Calculated properties

Calculations on the (100) facet of Cd₅STe₄ (Imm2) (film 9.0 angstroms in thickness) with mBEEF yield an electron affinity χ of 3.97 eV. With optB88-vdW, we obtain for the (001) facet of Au₃Ag₂In (P2/m) (film 6.4 angstroms in thickness) (remark: doubtful: the k-mesh, or the interpolation on it, may be too coarse) a work function Φ of 4.81 eV.